First-principles data

compound; symmetry; case; theory; result
YFe3Co2; P6/mmm; -; r²SCAN+rVV10; "density 7.22 g/cm³; decomposition energy (negative if stable) 78 meV per atom; energy of cohesion 4.93 eV atom⁻¹; density of states at the Fermi level 0.56 per eV per atom"
Bi2CrSbS6; P2_1/m; -; r²SCAN+rVV10; "density 5.56 g/cm³; decomposition energy (negative if stable) 30 meV per atom; energy of cohesion 3.56 eV atom⁻¹"
Cu2Ge2MoTe5; P-1; -; r²SCAN+rVV10; "density 6.62 g/cm³; decomposition energy (negative if stable) 83 meV per atom; energy of cohesion 3.57 eV atom⁻¹; density of states at the Fermi level 0.11 per eV per atom"
BaZn5O; Cmcm; treated as non-magnetic; r²SCAN; "density 6.76 g/cm³; energy of cohesion 2.51 eV atom⁻¹; density of states at the Fermi level 0.222 per eV per atom"
Mn5Ga2Al; P4/mmm; -; r²SCAN; "density 6.73 g/cm³; decomposition energy (negative if stable) 31 meV per atom; energy of cohesion 3.37 eV atom⁻¹; density of states at the Fermi level 0.63 per eV per atom"
Au4MoTe4; P-1; -; r²SCAN+rVV10; "density 10.51 g/cm³; decomposition energy (negative if stable) 103 meV per atom; energy of cohesion 3.51 eV atom⁻¹; density of states at the Fermi level 0.30 per eV per atom"
CaMn2F6; C2/c; -; r²SCAN+U; "density 3.75 g/cm³; decomposition energy (negative if stable) 5 meV per atom"
BaInNb2N5; P2_12_12_1; -; r²SCAN; "density 5.34 g/cm³; decomposition energy (negative if stable) 45 meV per atom; energy of cohesion 5.49 eV atom⁻¹"
CaTi2Te5; C2/m; -; r²SCAN; "density 5.45 g/cm³; decomposition energy (negative if stable) 45 meV per atom; energy of cohesion 3.91 eV atom⁻¹; density of states at the Fermi level 0.26 per eV per atom"
Fe6NiRh4Ga; P4/mmm; -; r²SCAN; "density 9.46 g/cm³; decomposition energy (negative if stable) 23 meV per atom; energy of cohesion 5.05 eV atom⁻¹; density of states at the Fermi level 0.41 per eV per atom"
CrRhGe; P-62m; -; r²SCAN; "density 8.49 g/cm³; decomposition energy (negative if stable) -10 meV per atom; energy of cohesion 4.65 eV atom⁻¹; density of states at the Fermi level 0.45 per eV per atom"
ZnScInSe4; P2_1/m; -; r²SCAN+rVV10; "density 4.97 g/cm³; decomposition energy (negative if stable) 17 meV per atom; energy of cohesion 3.94 eV atom⁻¹"